DFT results

Within optB86b-vdW, Pt3Zn2Ga (Pmmm) is found to have a theoretical density of 15.02 g/cm³ and a DOS at the Fermi level of 0.221 per eV per atom.

Within r²SCAN+D4, tetragonal AuCu₃As (P4/nmm) is found to have a theoretical density of 10.70 g/cm³ and a DOS at the Fermi level of 0.30 per eV per atom.

orthorhombic ReK₂N₃ (Cmcm) was studied in r²SCAN+rVV10, where its theoretical density equals 4.24 g/cm³, its formation energy ΔEcp relative to the most competing phases equals 56 meV per atom and its cohesive energy (E_coh) equals 4.49 eV atom⁻¹.

TlAuS (Cmcm) was studied in r²SCAN, where its theoretical density equals 8.75 g/cm³, its formation energy ΔEcp relative to the most competing phases equals 32 meV per atom and its cohesive energy (E_coh) equals 3.13 eV atom⁻¹.

tetragonal Cu₂BaO (P4/nmm) was studied in r²SCAN, where its theoretical density equals 6.62 g/cm³, its formation energy ΔEcp relative to the most competing phases equals 245 meV per atom, its cohesive energy (E_coh) equals 4.30 eV atom⁻¹ and its DOS at the Fermi level equals 0.22 per eV per atom.

Within r²SCAN, orthorhombic InBaO (Pbcm) is found to have a theoretical density of 6.41 g/cm³, a formation energy ΔEcp relative to the most competing phases of 75 meV per atom, a cohesive energy (E_coh) of 4.22 eV atom⁻¹ and a DOS at the Fermi level of 0.17 per eV per atom.

Within r²SCAN, cubic Ta₆Ba₄O₁₉ (I23) is found to have a theoretical density of 7.24 g/cm³, a formation energy ΔEcp relative to the most competing phases of 38 meV per atom and a cohesive energy (E_coh) of 7.04 eV atom⁻¹.

perovskite GaNdO₃ was studied in HSE06, where its theoretical density equals 7.53 g/cm³ and its formation energy ΔEcp relative to the most competing phases equals 21 meV per atom. Experimentally, GaNdO3 (Pnma) has a density of 7.561 g/cm³ (perovskite, from unit-cell volume).

monoclinic PtCu₂Y₂SrBa₂O₁₀ (C2/m) was studied in r²SCAN+U, where its theoretical density equals 6.73 g/cm³ and its formation energy ΔEcp relative to the most competing phases equals -7 meV per atom.

orthorhombic Mn₃PbBa₃O₁₀ (Cmc2₁) was studied in r²SCAN, where its theoretical density equals 6.64 g/cm³, its formation energy ΔEcp relative to the most competing phases equals 45 meV per atom and its cohesive energy (E_coh) equals 5.18 eV atom⁻¹.

Within r²SCAN+rVV10, tetragonal BiTl₉Te₆ (I4/m) is found to have a theoretical density of 9.00 g/cm³, a formation energy ΔEcp relative to the most competing phases of -18 meV per atom and a cohesive energy (E_coh) of 2.78 eV atom⁻¹.

Within r²SCAN, TiRuO4 (P21/c) is found to have a theoretical density of 5.61 g/cm³, a formation energy ΔEcp relative to the most competing phases of 25 meV per atom and a cohesive energy (E_coh) of 5.96 eV atom⁻¹.

Within r²SCAN, tetragonal Zn₃Pd (I4/mmm) is found to have a theoretical density of 9.05 g/cm³, a formation energy ΔEcp relative to the most competing phases of -11 meV per atom, a cohesive energy (E_coh) of 2.50 eV atom⁻¹ and a DOS at the Fermi level of 0.20 per eV per atom.

rhombohedral Bi₉Sb₄As₃ (R3m) was studied in r²SCAN+rVV10, where its theoretical density equals 8.51 g/cm³, its cohesive energy (E_coh) equals 2.71 eV atom⁻¹ and its DOS at the Fermi level equals 0.037 per eV per atom.

Within r²SCAN, monoclinic Cd₃Te₂S (Cc) is found to have a theoretical density of 5.48 g/cm³, a formation energy ΔEcp relative to the most competing phases of 20 meV per atom and a cohesive energy (E_coh) of 2.41 eV atom⁻¹.

hexagonal TaCrN₂ (P6₃/mmc) was studied in PBEsol, where its theoretical density equals 11.30 g/cm³, its formation energy ΔEcp relative to the most competing phases equals 94 meV per atom and its DOS at the Fermi level equals 0.15 per eV per atom.

wurtzite BeS (P6₃mc) was studied in r²SCAN+rVV10, where its theoretical density equals 2.37 g/cm³, its formation energy ΔEcp relative to the most competing phases equals 8 meV per atom and its cohesive energy (E_coh) equals 4.71 eV atom⁻¹. In the lab, BeS (F-43m) shows a cohesive energy of 824 kJ/mol (heats of formation). In the lab, BeS (cubic, F-43m) shows a density of 2.36 g/cm³ (298 K).

Within r²SCAN, rhombohedral ZnCu₃S₈ (R3̄) is found to have a theoretical density of 4.30 g/cm³, a formation energy ΔEcp relative to the most competing phases of 57 meV per atom, a cohesive energy (E_coh) of 3.30 eV atom⁻¹ and a DOS at the Fermi level of 0.46 per eV per atom.

Within rev-vdW-DF2, rhombohedral YCaC (R3m) is found to have a theoretical density of 3.18 g/cm³, a formation energy ΔEcp relative to the most competing phases of 155 meV per atom and a DOS at the Fermi level of 0.53 per eV per atom.

rhombohedral InScSe₂ (R3̄m) was studied in vdW-DF-cx, where its theoretical density equals 5.37 g/cm³ and its formation energy ΔEcp relative to the most competing phases equals 3 meV per atom.

tetragonal Al₂Co₇Fe₂B₈ (I4̄m2) was studied in r²SCAN, where its theoretical density equals 6.87 g/cm³, its formation energy ΔEcp relative to the most competing phases equals 28 meV per atom, its cohesive energy (E_coh) equals 5.51 eV atom⁻¹ and its DOS at the Fermi level equals 0.33 per eV per atom.

tetragonal Sc₂MgO₄ (I4̄2d) (treated as non-magnetic) was studied in r²SCAN+U, where its theoretical density equals 3.77 g/cm³.

Within r²SCAN, chalcopyrite BeSiN2 (I-42d) is found to have a theoretical density of 3.25 g/cm³, a formation energy ΔEcp relative to the most competing phases of -141 meV per atom and a cohesive energy (E_coh) of 5.91 eV atom⁻¹. Experimentally, BeSiN2 (wurtzite, P63mc) has a density of 3.24 g/cm³ (X-ray density).

Within r²SCAN, monoclinic ReCs₂N₃ (Cc) is found to have a theoretical density of 5.72 g/cm³, a formation energy ΔEcp relative to the most competing phases of 46 meV per atom and a cohesive energy (E_coh) of 4.32 eV atom⁻¹.

CdZn2WN4 (Pmn21) was studied in r²SCAN, where its theoretical density equals 7.63 g/cm³, its formation energy ΔEcp relative to the most competing phases equals 22 meV per atom and its cohesive energy (E_coh) equals 4.21 eV atom⁻¹.

Within PBEsol, monoclinic NiMgPr₂O₆ (P2₁/c) is found to have a theoretical density of 6.86 g/cm³.

Within PBEsol, CaCuZn4 (P-6m2) is found to have a theoretical density of 6.23 g/cm³, a formation energy ΔEcp relative to the most competing phases of 1 meV per atom and a DOS at the Fermi level of 0.50 per eV per atom.

Within r²SCAN, monoclinic Ti₈C₃N₄ (C2/m) is found to have a theoretical density of 5.08 g/cm³, a formation energy ΔEcp relative to the most competing phases of 26 meV per atom, a cohesive energy (E_coh) of 6.80 eV atom⁻¹ and a DOS at the Fermi level of 0.26 per eV per atom.

Cu2HfO4 (I41/a) was studied in r²SCAN+U, where its theoretical density equals 8.70 g/cm³ and its formation energy ΔEcp relative to the most competing phases equals 41 meV per atom.

In3MoF6 (Fm-3m) was studied in r²SCAN+U, where its theoretical density equals 4.80 g/cm³ and its formation energy ΔEcp relative to the most competing phases equals 147 meV per atom.

Within r²SCAN+rVV10, IrTe3 (P21/c) is found to have a theoretical density of 8.54 g/cm³, a formation energy ΔEcp relative to the most competing phases of -11 meV per atom and a cohesive energy (E_coh) of 4.06 eV atom⁻¹. When IrTe3 (phase not stated) is measured, the density is 9.5 g/cm³ (298 K).

Within r²SCAN, orthorhombic Ti₈NiSr₁₈O₃₆ (Fmmm) is found to have a theoretical density of 5.08 g/cm³, a formation energy ΔEcp relative to the most competing phases of 0 meV per atom and a cohesive energy (E_coh) of 6.03 eV atom⁻¹.